DFT results

A Cu atom occupying a Zn lattice site (next to 4 S) in ordered Mg0.5Zn0.5S0.75Se0.25 (space group #160) (1-in-8 replacement) was studied in GGA-PBEsol (remark: doubtful: the moment doesn't fit the electron count, so bands are partly filled on this k-mesh), where its net μ_spin per cell equals 0.556 μ_B and its maximum local spin moment equals 0.205 μ_B.
A N atom occupying an O lattice site (next to 1 B and 1 P) in BaBPO5 (space group #152) (1-in-15 replacement) was studied in mBJ, where its net μ_spin per cell equals 1 μ_B and its maximum local spin moment equals 0.601 μ_B.
Within r²SCAN, a neutral In vacancy (site 1 of 2) in In2GaAl4P7 (space group Cm) (28-atom cell) (remark: doubtful: the moment doesn't fit the electron count, so bands are partly filled on this k-mesh) is found to have a net μ_spin per cell of 2.195 μ_B and a maximum local spin moment of 0.440 μ_B.
A Ni atom occupying a Co lattice site in CoPtPdCu (space group #99) (1-in-8 replacement) was studied in GGA-PBEsol (remark: doubtful), where its net μ_spin per cell equals 19.08 μ_B.
Within LDA, a Bi atom occupying a Se lattice site (site 1 of 3) in a sheet of Hf2PtS3Se3 (1-in-9 replacement) (remark: doubtful) is found to have a net μ_spin per cell of 0.332 μ_B and a maximum local spin moment of 0.125 μ_B.
The neutral As vacancy (site 3 of 5) in ordered GaP0.375As0.625 (space group #160) (48-atom simulation cell) was studied in LDA (remark: doubtful), where its net μ_spin per cell equals 0.000 μ_B and its maximum local spin moment equals 0.000 μ_B.
Within HSE06+D3(BJ), the neutral F vacancy (next to 1 Ge and 1 V) in Ge2VF8 (space group #12) (33-atom simulation cell) is found to have a net μ_spin per cell of 4 μ_B and a maximum local spin moment of 1.301 μ_B.
Within rMS-RPBEl, neutral interstitial F in LiYB4H16 (space group #111) (44-atom simulation cell) is found to have a net μ_spin per cell of 0.998 μ_B and a maximum local spin moment of 0.051 μ_B.
Within HSE, a N atom occupying a S lattice site (site 5 of 7) in Cd2Zn5S7 (space group #160) (1-in-21 replacement) (remark: doubtful) is found to have a net μ_spin per cell of 0.000 μ_B and a maximum local spin moment of 0.089 μ_B.
Within HSEsol, a Ti atom occupying a Mg lattice site in rock-salt MgSe (space group #225) (1-in-16 replacement) is found to have a net μ_spin per cell of 2 μ_B and a maximum local spin moment of 1.576 μ_B.
Within r2SCAN+rVV10, Bi substituting for Se (site 1 of 3) in Mg2Cd3Se5 (space group I-4m2) (1 in 25) is found to have a net μ_spin per cell of 1 μ_B and a maximum local spin moment of 0.292 μ_B.
Within r²SCAN, a Sr atom occupying an Y lattice site in orthorhombic perovskite LaYO3 (1-in-8 replacement) is found to have a net μ_spin per cell of 1 μ_B and a maximum local spin moment of 0.098 μ_B.
A Ni atom occupying a Fe lattice site in MnZnFe4O8 (space group #216) (1-in-8 replacement) was studied in HSE, where its net μ_spin per cell equals 46 μ_B and its maximum local spin moment equals 4.195 μ_B.
Within PBEsol+D3(BJ), the neutral Cd vacancy in ordered Mg0.25Cd0.25Zn0.5O (space group #160) (32-atom simulation cell) is found to have a net μ_spin per cell of 1.941 μ_B and a maximum local spin moment of 0.526 μ_B.
A W atom occupying an Al lattice site (4-fold site) in Ca2Al2O5 (space group #46) (1-in-8 replacement) was studied in r²SCAN, where its net μ_spin per cell equals 1 μ_B.
Within LMBJ, Rh substituting for Si in SrSiO3 (space group Pm-3m) (1 in 8) is found to have a net μ_spin per cell of 1 μ_B and a maximum local spin moment of 0.442 μ_B.